{"formula": "4H-SiC", "case": "migration of the hydrogen interstitial, singly negative", "xc": "CCSD(T) embedded in RPA+", "remark": "this method missed its lab check", "E_mig (within the (0 0 1) plane) [eV]": 2.52}
{"formula": "GaN", "case": "V_Ga-mediated Zr_Ga diffusion, doubly negative", "xc": "r²SCAN", "remark": "this method missed its lab check", "migration energy for three-dimensional diffusion [eV]": 2.61}
{"formula": "GaP", "sg": "F-43m", "case": "Zn migration by the interstitial mechanism, zinc-blende, charge 0", "xc": "HSE06", "migration barrier in all three dimensions [eV]": 1.18}
{"formula": "Sr2GeO4", "sg": "P2_1/c, No. 14", "case": "V_Sr migration, ion charge: 2, path: the easiest", "xc": "r2SCAN on a learned potential's paths", "Em [eV]": 1.76}